Calculated properties

- YNi4Sn6 (I-42m), (001) surface, 9.3 Å film: r2SCAN+SOC work function 4.62 eV
- (101̄0)-oriented Ba1 Sr1 surface (P3̄m1), 11.0 Å thin film: r2SCAN+SOC work function 2.38 eV
- (110)-oriented Hf3 Ir1 Ru2 surface (P4/mmm), 9.2 Å thin film: DFT (r2SCAN) (remark: doubtful) work function 4.39 eV
- (112̄0)-oriented Cu1 Ge1 Sr1 surface (P6̄m2), 10.4 Å thin film: hybrid DFT (HSE06) work function 3.35 eV
- (112̄0)-oriented Co1 Ni3 Pt1 surface (R3m), 3.9 Å thin film: DFT-PBEsol work function 4.83 eV
- (110)-oriented Bi4 Sc5 Te1 surface (I4/m), 13.2 Å thin film: r2SCAN+SOC work function 3.81 eV
- (110)-oriented Mg1 Ti2 Zr3 surface (P4/mmm), 8.5 Å thin film: r2SCAN+SOC work function 3.75 eV
- (010)-oriented Ag1 Al1 Sr2 surface (P2₁/m), 9.3 Å thin film: r2SCAN+SOC work function 2.83 eV
- (010)-oriented Ir1 Pd1 Si2 surface (Pmc2₁), 6.1 Å thin film: DFT (r2SCAN) work function 4.28 eV
- (112̄0)-oriented Al1 Pd1 Sr2 surface (R3m), 13.1 Å thin film: DFT (r2SCAN) work function 2.84 eV
- (101̄0)-oriented Ir1 La3 Pd2 Sn3 surface (P6̄2m), 13.1 Å thin film: BEEF-vdW work function 2.94 eV
- (100)-oriented Pt1 Ta5 surface (C2/m), 14.4 Å thin film: DFT (r2SCAN) work function 4.13 eV
- (112̄0)-oriented Cr1 N2 surface (P6̄m2), 8.0 Å thin film: DFT-PBEsol work function 3.49 eV
- (101̄0)-oriented As1 Cu1 Mg1 surface (P6₃mc), 17.7 Å thin film: r2SCAN+rVV10 (remark: doubtful) work function 4.58 eV
- Pd8InGa2 (Immm), (001) surface, 12.1 Å film: DFT-PBEsol work function 4.93 eV
- (100)-oriented C1 Hf2 N1 surface (P4/nmm), 8.0 Å thin film: HSE03+SOC work function 3.00 eV
- (100)-oriented Cu1 Ni1 P2 Sr1 surface (I4̄m2), 6.0 Å thin film: DFT (LDA) work function 3.86 eV
- (100)-oriented Ba1 Sr2 Zn4 surface (Immm), 8.8 Å thin film: hybrid DFT (HSE06) work function 2.76 eV
- (010)-oriented Bi1 Pd2 surface (Cmc2₁), 18.2 Å thin film: hybrid DFT (HSE06) work function 4.38 eV
- (112̄0)-oriented Cu2 Ga2 Y1 Zr1 surface (P6̄m2), 6.4 Å thin film: vdW-DF2 work function 4.42 eV
- (112̄0)-oriented Al2 Ga1 Ni4 Y1 surface (R3̄m), 10.0 Å thin film: optPBE-vdW work function 4.48 eV
- CaRuRhC2 (I-4m2), (100) surface, 14.8 Å film: DFT (r2SCAN) work function 4.69 eV
- (010)-oriented Au1 V1 surface (P2₁/m), 6.9 Å thin film: HSEsol+SOC work function 4.23 eV
- (001)-oriented Pd3 Se4 surface (C2/m), 11.1 Å thin film: rMS-RPBEl work function 5.13 eV
- (100)-oriented Fe2 Ga1 Mn1 surface (Immm), 8.8 Å thin film: hybrid DFT (HSE06) work function 3.66 eV
- CaZnGe (P63/mmc), (11-20) surface, 6.4 Å film: hybrid DFT (HSE06) work function 4.08 eV
- (100)-oriented As2 Ba1 Cu1 Mg1 surface (I4̄m2), 6.3 Å thin film: DFT-PBEsol work function 3.47 eV
- FeCo3Ni3 (P63/m), (10-10) surface, 11.3 Å film: DFT-PBEsol work function 4.63 eV
- (100)-oriented Pd1 V2 surface (P4/nmm), 5.9 Å thin film: DFT (LDA) work function 3.71 eV
- (101̄0)-oriented hexagonal Na₃P surface, 17.1 Å thin film: DFT (LDA) work function 3.16 eV
- ZnAl3 (P4/mmm), (110) surface, 6.0 Å film: r2SCAN+D3(BJ)-ATM work function 4.57 eV
- (101̄0)-oriented As2 Co1 Mo1 surface (P6₃/mmc), 14.8 Å thin film: DFT-PBEsol work function 4.84 eV